Computed values

H atom in an interstitial position near the boundary between orthorhombic HfO2(100) and amorphous SiO2, 1.5 Å into the amorphous SiO2 from interface 2, bonded to 1 O at charge +1, bonded to 1 Hf + 1 Si at charge -1, Fermi level at the VBM of orthorhombic HfO2, against H2 molecules
functional: DFT-r2SCAN
remark: one site in one model; not checked against measurements
defect formation energy in charge state +1: -3.43 eV

dimerized (100) face of Si0.5Ge0.5, each dimer carrying OH on its silicon atom and H on its germanium atom, with the OH groups zigzagging from side to side along the row, Cl atom (bonded to Si of the surface) of reacted ClF3 (split into Cl (on Si) and 3 × F (on Si)), coverage 0.82 per nm²
functional: HSE06 ΔSCF on r2SCAN+rVV10 geometries
remark: one random arrangement of the alloy; other products may be lower
Cl 2p3/2 BE (vs. E_vac of the adsorbate-free surface, one-point calibration to experiment): 204.39 eV

alpha-Al2O3 in R-3c, C on Al's site next to a vacancy of O, net spin 1 μB at charge 0 and 2 μB at charge -1
functional: DFT-HSE06
remark: it has rearranged away from the named sites; one charge is never the lowest (negative U); the same atoms are lower as another defect; the carrier changes its orbital on the way; one vibration describes it poorly; from an extrapolated curve; such barriers missed their lab check, and real ones can be far lower
classical thermal barrier for electron capture from the 1D configuration-coordinate model, starting charge state 0: 0.08 eV

MgZnSe2 in P-4m2, Nb on Mg's site, an ordered alloy
functional: DD-RSH-CAM
luminescence band width at 300 K for capture of an electron by the defect with charge +2: 0.37 eV

fluorinated monoclinic HfO2(-111), with 18.3 F per nm², reaction Hf(dmae)2* + 2 F* → Hf vacancy + HfF2(dmae)2(g) (dmae = 2-dimethylaminoethoxide) at a top Hf atom (originally bonded to 6 F; already out on the surface, 6.3 Å from its lattice site), in a rebuilt form of the surface, 1.31 nm² cell
functional: rev-vdW-DF2//r2SCAN+rVV10
remark: not checked against measurements; includes a rearrangement of the surface; the last uptake includes an O atom's return to its site; the surface has many rebuilt forms, and lower ones may exist; the surface is metastable, as it has a lower form
desorption energy of the etching product: 3.09 eV

atomic Si adsorbed on Si-terminated Mo3Si(110) precovered with 17.7 Si per nm², 1.35 nm² cell
functional: rev-vdW-DF2
remark: the surface itself rearranges; the search may have missed a lower arrangement of the layer
q_Bader(ads): 0.19 e
ΔΦ_ads: 0.00 eV
highest adsorbate normal-mode frequency (harmonic approximation): 242 1/cm

amorphous mixed oxide of indium, gallium and zinc in the atomic proportions 5:1:6, O atom (neighbours Zn at 1.94 Å (which has 4 O), Zn at 1.96 Å (4 O), In at 2.10 Å (6 O); 3.28 Å from the defect) at an O vacancy holding one H (charge 0; as H on metal; the missing O was bonded to 2 In and 2 Zn; nearest metals In at 1.7 Å, In at 2.1 Å, Zn at 2.5 Å, Zn at 2.7 Å and Zn at 2.9 Å)
functional: LAK on r2SCAN geometries
remark: a learned potential made the glass; it may ionize in a larger cell; this form is never the stable one in HSE06
integrated s spin density within the atom's PAW sphere: 0.004 electrons
p-projected spin density integrated over the atomic PAW sphere: 0.042 electrons

monoclinic HfO2 in P21/c, Ba on Hf's site next to Ta on Hf's site, net spin 1 μB at charge 0 and 0 μB at charge -1, in a metastable form at charge -1
functional: DFT-r2SCAN
remark: one charge is never the lowest (negative U); from an extrapolated curve; such values missed their lab check
reorganisation energy λ for q = 0, starting at the q = -1 equilibrium geometry: 0.92 eV
SHR in charge state 0, from the geometry of charge state -1: 39